amorphous TiO2 with 4.1 OH per nm², carrying the product of O-H* + Ru(C6H6)(chd) → O-Ru(C6H6)(chd·H)*, reaction Ru(C6H6)(chd·H)* + H2 → RuH(C6H6)* + chd·H2, 1.46 nm² cell
functional: optB88-vdW//r2SCAN+rVV10
remark: not checked against measurements; one patch of a glass that a learned potential made
reaction energy (from the separated reactants to the adsorbed products): 0.40 eV
reaction energy (from the separated reactants to the separated products): 1.10 eV
desorption energy of the gaseous product: 0.70 eV

(2×2)-O/Ru(0001) with 1/4 ML of O at hcp sites, reaction Hf(MeCp)2Me(OMe) → Hf(MeCp)2Me* + OMe* (Hf(MeCp)2Me(OMe) = methoxo(methyl)bis(methylcyclopentadienyl)hafnium), in-plane cell area 1.01 nm²
functional: RPBE//r2SCAN+rVV10
remark: not checked against measurements
reaction energy (from the separated reactants to the adsorbed products): 1.46 eV

amorphous MoO3 with 4.1 OH/nm² (model of the native oxide on Mo), reaction [C2H3O2]* + MoO2Cl2 → Cl* + [C2H3O2]MoO2Cl* at a full inhibitor layer of acetic acid (bound by AcOH + OH* → C2H3O2* + H2O; 4.1 per nm²), in-plane cell area 1.46 nm²
functional: rev-vdW-DF2//r2SCAN+rVV10
remark: not checked against measurements; one patch of a glass that a learned potential made; the reference layer relaxed to a lower form
reaction energy (from the separated reactants to the adsorbed products): -0.65 eV

OH-terminated α-cristobalite SiO2(101) (single silanols, 4.9 OH/nm²), reaction O-H* + Ru(PhEt)(Et-chd) → O-Ru(PhEt)(Et-chd·H)* (Ru(PhEt)(Et-chd) = (1-ethyl-1,4-cyclohexadiene)(ethylbenzene)ruthenium), in-plane cell area 1.63 nm²
functional: rev-vdW-DF2//r2SCAN+rVV10
remark: not checked against measurements
reaction energy (from the separated reactants to the adsorbed products): -0.40 eV